Hf1 S3 Te3 Zr2 in P1, phosphorus dopant on a sulfur site (next to 2 Hf and 1 Zr), 1 in 12 by rVV10 -> cell length a 3.804 Å, b 6.518 Å, lattice parameter c 10.16 Å, avg. dopant–NN distance (3 neighbors) 2.544 Å, per-atom volume change ΔV/V0 -0.193 %
Cu4 Mg1 Ti1 in P4/mmm by DFT-r2SCAN -> cell length a 3.093 Å, lattice parameter c 8.487 Å
Hg4 Se3 Te3 Zn2 in Pm, cadmium dopant on a mercury site (site 4 of 4), 1 in 8 by DFT-r2SCAN -> cell length a 7.609 Å, b 4.377 Å, lattice parameter c 10.80 Å, avg. dopant–NN distance (4 neighbors) 2.776 Å, per-atom volume change ΔV/V0 -0.053 %
ordered ZnSe0.25Te0.75 in Pmm2, indium dopant on a zinc site (next to 4 Te), 1 in 16 by DFT-r2SCAN -> cell length a 4.287 Å, b 8.576 Å, lattice parameter c 6.030 Å, avg. dopant–NN distance (4 neighbors) 2.885 Å, per-atom volume change ΔV/V0 2.523 %
Co3 Fe2 Ge1 in P-3m1 by DFT-PBEsol -> cell length a 3.974 Å, lattice parameter c 9.787 Å
In2 S1 Sc2 in R-3m by DFT-r2SCAN -> cell length a 3.527 Å, lattice parameter c 31.45 Å
La5GaAl2 in I4/mcm, In substituting for Al, 1 in 8 by DFT-r2SCAN -> cell length a 8.679 Å, lattice parameter c 12.82 Å, avg. dopant–NN distance (9 neighbors) 3.319 Å, per-atom volume change ΔV/V0 0.596 %
Al1 Ge1 Ta4 in P4/mcc by DFT-r2SCAN -> cell length a 6.273 Å, lattice parameter c 5.154 Å
B2 Co2 Hf1 in I4/mmm by DFT-r2SCAN -> cell length a 3.437 Å, lattice parameter c 8.468 Å
Ga5 Mn1 Zr1 in P4/mmm, aluminum dopant on a gallium site (12-fold site), 1 in 20 by DFT-PBEsol -> cell length a 4.079 Å, lattice parameter c 6.727 Å, avg. dopant–NN distance (12 neighbors) 2.882 Å, per-atom volume change ΔV/V0 0.159 %
SnGe5S3Te3 in P1, P substituting for Te (site 3 of 3), 1 in 12 by DFT-PBEsol -> cell length a 4.028 Å, b 6.736 Å, lattice parameter c 11.03 Å, avg. dopant–NN distance (6 neighbors) 2.638 Å, per-atom volume change ΔV/V0 -2.344 %
Sn5O6 in P21/c, N substituting for O (site 3 of 3), 4.17% N by r2SCAN+rVV10 -> cell length a 13.34 Å, b 4.822 Å, lattice parameter c 5.818 Å, avg. dopant–NN distance (3 neighbors) 2.063 Å, per-atom volume change ΔV/V0 -1.220 %
C4 Nb2 Si1 Ta1 in P3m1 by DFT-r2SCAN -> cell length a 3.295 Å, lattice parameter c 11.23 Å
TiWB2 in Amm2 by DFT-PBEsol -> cell length a 3.060 Å, b 3.156 Å, lattice parameter c 8.369 Å, density ρ 10.41 g/cm3, average nearest-neighbor distance 2.075 Å, separation of the closest pair of atoms 1.837 Å
ordered AgSn0.5Ge0.5Br3 in R3, sulfur dopant on a bromine site (site 1 of 2), 1 in 18 by DFT-r2SCAN -> cell length a 7.277 Å, lattice parameter c 20.35 Å, avg. dopant–NN distance (4 neighbors) 2.499 Å, per-atom volume change ΔV/V0 -5.090 %
Sn1 Te1 in Pnma by rev-vdW-DF2 -> cell length a 12.31 Å, b 4.498 Å, lattice parameter c 4.638 Å, density ρ 6.373 g/cm3, average nearest-neighbor distance 2.973 Å, average distance from Sn to its 3 nearest neighbors 3.022 Å; vs experiment: Sn1 Te1 (cubic, Fm-3m): density = 6.45 g/cm³
Ru2 Si1 in Pnma, silver dopant on a silicon site, 1 in 8 by DFT-r2SCAN -> cell length a 5.252 Å, b 4.038 Å, lattice parameter c 7.501 Å, avg. dopant–NN distance (10 neighbors) 2.666 Å, per-atom volume change ΔV/V0 1.777 %
Mg1 O6 Pb2 Ru1 in C2/m by DFT-r2SCAN -> cell length a 9.620 Å, b 5.566 Å, lattice parameter c 5.638 Å
La1 Pt4 Si4 Th1 in C2/m by DFT-r2SCAN -> cell length a 6.043 Å, b 9.917 Å, lattice parameter c 6.053 Å
Fe1 La2 Li1 O6 in R-3, calcium dopant on a lanthanum site, 1 in 8 by DFT-r2SCAN (remark: not the ground state) -> cell length a 5.442 Å, lattice parameter c 13.03 Å, avg. dopant–NN distance (9 neighbors) 2.624 Å, per-atom volume change ΔV/V0 -0.660 %
Cd3 S1 Te2 in P3m1 by DFT-r2SCAN -> cell length a 4.475 Å, lattice parameter c 21.99 Å
Ta7 V6 in R-3m by DFT-r2SCAN -> cell length a 5.054 Å, lattice parameter c 28.20 Å, density ρ 12.56 g/cm3, average nearest-neighbor distance 2.632 Å, separation of the closest pair of atoms 2.482 Å
Co1 Fe1 Mn2 in Pmm2, copper dopant on an iron site, 1 in 8 by DFT-r2SCAN -> cell length a 2.442 Å, b 3.889 Å, lattice parameter c 4.275 Å, avg. dopant–NN distance (12 neighbors) 2.457 Å, per-atom volume change ΔV/V0 0.507 %
Al1 Cu1 Rh2 in Fm-3m, zinc dopant on a copper site, 1 in 8 by DFT-r2SCAN -> cell length a 5.923 Å, avg. dopant–NN distance (8 neighbors) 2.568 Å, per-atom volume change ΔV/V0 0.234 %